Ba2CaH6 (space group P-3m1, no. 164) | r2SCAN+rVV10 | enthalpy of formation: -0.63 eV atom⁻¹
CaO7Sc2Te (space group Cmcm, no. 63) | r²SCAN | enthalpy of formation: -2.82 eV atom⁻¹
AgAu32Sr18 (space group Pmm2, no. 25) | r2SCAN+rVV10 | enthalpy of formation: -0.71 eV atom⁻¹
FeO6Ti2V (space group P1, no. 1) | r2SCAN+U | enthalpy of formation: -2.75 eV atom⁻¹
Ga7Ir8Mg (space group Pm-3m, no. 221) | r²SCAN | enthalpy of formation: -0.49 eV atom⁻¹
RhW (space group P4/mmm, no. 123) | r²SCAN | enthalpy of formation: -0.16 eV atom⁻¹
O3S (space group I-42d, no. 122) | r²SCAN | enthalpy of formation: -1.11 eV atom⁻¹; vs experimental value: O3S (beta, P21/c): formation enthalpy -454.51 kJ/mol
Ca7GeLa16O48Sn8 (space group R3, no. 146) | HSE06 | enthalpy of formation: -2.84 eV atom⁻¹
CuGaHfS3 (space group Cmcm, no. 63) | r2SCAN+rVV10 | enthalpy of formation: -1.02 eV atom⁻¹
K3NbO5 (space group Pnma, no. 62) | r²SCAN | enthalpy of formation: -2.08 eV atom⁻¹
N2ThZr (space group R-3m, no. 166) | r²SCAN | enthalpy of formation: -1.79 eV atom⁻¹
Ga2Se4Zn (space group C2, no. 5) | r2SCAN+rVV10 | enthalpy of formation: -0.74 eV atom⁻¹
N3Re2 (space group Cmcm, no. 63) | r²SCAN | enthalpy of formation: 0.22 eV atom⁻¹
Ni15Sb4Y (space group P4/m, no. 83) | r²SCAN | enthalpy of formation: -0.11 eV atom⁻¹
α-O5V2 | r2SCAN+U+rVV10 | enthalpy of formation: -2.26 eV atom⁻¹; vs experimental value: formation enthalpy -373 kcal/mol (298 K)
Sr3GeO5 (space group Pa-3) | r2SCAN+rVV10 | enthalpy of formation: -2.83 eV atom⁻¹